DFT results

Task: estimate the DFT (r2SCAN) result for the (10-11) surface of Co3Si [P63/mmc] (ending in CoSi over 2 Co).
Answer: shift of the outer Co atoms toward the vacuum, relative to the slab midplane -0.11 angstrom and shift of the outer Si atoms toward the vacuum, relative to the slab midplane -0.08 angstrom

Q: What does r²SCAN with HSE06 band edges give for Co on Li's site in K2LiAlP2 [Ibam] (in the growth that favours it most) (remark: further charges may be stable)?
A: The ΔEf(q = +1) with the Fermi energy at the VBM is 0.18 eV, the ΔEf(q = 0) with the Fermi energy at the VBM is 1.09 eV, the ΔEf(q = -1) with the Fermi energy at the VBM is 3.66 eV and the ΔEf(q = -2) with the Fermi energy at the VBM is 6.67 eV.